{"compound": "*MoOCl₃ + *B → *MoOCl₂ + *BCl on Mo(110)", "method": "harmonic transition-state theory on RPBE//rev-vdW-DF2", "remark": "only an estimate, as no saddle converged", "lg(k_f/s⁻¹) at 200 °C, site-normalised, unit coverages": 2.1, "lg(k_f/s⁻¹) at 300 °C, site-normalised, unit coverages": 4.1, "lg(k_f/s⁻¹) at 400 °C, site-normalised, unit coverages": 5.6, "log10 of the reverse rate constant in s⁻¹ at 300 °C, per site at unit coverages": 2.0}
{"compound": "splitting of chemisorbed HCN into adsorbed CN and a hydrogen adatom on Si-terminated MoSi₂(112) with the tetragonal structure", "method": "harmonic transition-state theory on optB88-vdW//rev-vdW-DF2", "remark": "the same calculation in rev-vdW-DF2 missed its lab check on barriers; the surface itself rearranges", "log10 of the rate constant of the forward reaction in s⁻¹ at 200 °C": 0.5, "log10 of the rate constant of the forward reaction in s⁻¹ at 300 °C": 2.8, "log10 of the rate constant of the forward reaction in s⁻¹ at 400 °C": 4.5}
{"compound": "the reaction SiCl4* → SiCl3* + Cl* on Si-terminated C54-TiSi2(111)", "method": "harmonic transition-state theory on RPBE//rev-vdW-DF2", "remark": "the reactant is unbound in this method, so this means little", "log10 of the rate constant of the forward reaction in s⁻¹ at 200 °C": 2.8, "log10 of the rate constant of the forward reaction in s⁻¹ at 300 °C": 4.4, "log10 of the rate constant of the forward reaction in s⁻¹ at 400 °C": 5.6}
{"compound": "CH₃N(CH₃)CH₂C(CH₂)O* -> CH₃N(CH₃)CHC(CH₂)O* + H* on δ-Ni₂Si(100) with Ni termination, in the b < a < c setting", "method": "harmonic transition-state theory on optB88-vdW//rev-vdW-DF2", "remark": "the same calculation in rev-vdW-DF2 missed its lab check on barriers", "log10 of the rate constant of the forward reaction in s⁻¹ at 200 °C": 3.7, "log10 of the rate constant of the forward reaction in s⁻¹ at 300 °C": 5.7, "log10 of the rate constant of the forward reaction in s⁻¹ at 400 °C": 7.0, "log10 of the reverse rate constant in s⁻¹ at 300 °C, per site at unit coverages": 8.1}
{"compound": "CH₃OH(ads) → CH₃O(ads) + H(ads) on Rh(111) at a CO precoverage of 9.9 nm⁻²", "system": "A = 1.01 nm²", "method": "harmonic transition-state theory on rev-vdW-DF2", "remark": "this method missed its lab check on clean surfaces' barriers; the barrier may be too high, as the path starts above the reactants' lowest state", "log10 of the rate constant of the forward reaction in s⁻¹ at 200 °C": 0.2, "log10 of the rate constant of the forward reaction in s⁻¹ at 300 °C": 2.4, "log10 of the rate constant of the forward reaction in s⁻¹ at 400 °C": 3.9, "log10 of the reverse rate constant in s⁻¹ at 300 °C, per site at unit coverages": 5.9, "log10 of the probability of reaction per impinging gas molecule at 300 °C, provided the layer does not block it": -8.8}
{"compound": "the reaction CH3NCH* → CH3NC* + H* on Co/Si-terminated CoSi(100)", "method": "harmonic transition-state theory on RPBE//rev-vdW-DF2", "log10 of the rate constant of the forward reaction in s⁻¹ at 200 °C": 6.4, "log10 of the rate constant of the forward reaction in s⁻¹ at 300 °C": 7.9, "log10 of the rate constant of the forward reaction in s⁻¹ at 400 °C": 8.9, "log10 of the reverse rate constant in s⁻¹ at 300 °C, per site at unit coverages": 5.8}
{"compound": "reaction Ru(chd)(CO)3* → Ru(chd)(CO)2* + CO* on Ru(0001) precovered with 1.3 chd per nm²", "system": "1.59 nm² cell, chd: 1,3-cyclohexadiene", "method": "harmonic transition-state theory on optB88-vdW//rev-vdW-DF2", "remark": "the same calculation in rev-vdW-DF2 missed its lab check on clean surfaces' barriers; the search may have missed a lower arrangement of the layer; may be too fast, as any rise to the separated fragments isn't counted", "log10 of the rate constant of the forward reaction in s⁻¹ at 200 °C": 11.4, "log10 of the rate constant of the forward reaction in s⁻¹ at 300 °C": 11.8, "log10 of the rate constant of the forward reaction in s⁻¹ at 400 °C": 12.1, "log10 of the probability of reaction per impinging gas molecule at 300 °C, provided the layer does not block it": 0.0}
{"compound": "decomposition of adsorbed CHCCH to adsorbed CHCC and adsorbed H on the nitrogen-terminated (101̄1) face of ε-TaN", "method": "harmonic transition-state theory on rev-vdW-DF2", "remark": "this method missed its lab check on barriers", "log10 of the rate constant of the forward reaction in s⁻¹ at 200 °C": 5.7, "log10 of the rate constant of the forward reaction in s⁻¹ at 300 °C": 7.2, "log10 of the rate constant of the forward reaction in s⁻¹ at 400 °C": 8.2, "log10 of the reverse rate constant in s⁻¹ at 300 °C, per site at unit coverages": 3.8}